First-principles data

crystal, space group, theory, remark, energy of mixing from W and Ag in the Im-3m structure [meV/atom]
AgW, Pm-3m, r²SCAN, doubtful: it includes the strain energy of another functional's geometry, 1264